Computed values

According to BEEF-vdW on rev-vdW-DF2 geometries, an ordered monolayer of the amine C6H7N (R-NH2 → RNH2*, R = phenyl) on clean tantalum (110) surface (3.72 molecules per nm², 2 per cell) (remark: this kind of calculation missed its lab check; such changes were mostly too negative; a ring has leant over, and binds through its carbons) has a change in work function on coating of -1.97 eV.
According to rev-vdW-DF2, an ordered monolayer of the carboxylic acid C9H18O2 (R-COOH → RCOO* + ½ H2, R = octyl) on bare Rh(111) (4.6 molecules per nm², 2 per cell) (remark: this kind of calculation missed its lab check; such changes were mostly too negative) has a change in work function on coating of -1.65 eV.
At the optB88-vdW on rev-vdW-DF2 geometries level, an ordered monolayer of the carboxylic acid C13H23F3O2 (R-COOH → RCOO* + H*, R = 12,12,12-trifluorododecyl, H* on a surface anion) on bare AlN(10-10) (2.59 molecules per nm², 2 per cell) (remark: this kind of calculation missed its lab check; such changes were mostly too negative) shows a change in work function on coating (the step in the vacuum level, with no band bending) of -1.06 eV.